Computed values

Compound; Symmetry; Functional; Remark; Result
Nb₃VCrN₅; R3m; PBEsol; -; mean atomic volume 9.7 Å3/atom
K2NiF4-type Sr₂HfO₄; -; LDA; -; calculated minimum vertical band gap 3.735 eV
MnNiSn; P6₃/mmc; PBEsol; -; mean atomic volume 14.4 Å3/atom
Ni₂Au₄Cu₃Sn₃; P3m1; LAK; doubtful: it includes the strain energy of another functional's geometry; formation energy 0.15 eV atom⁻¹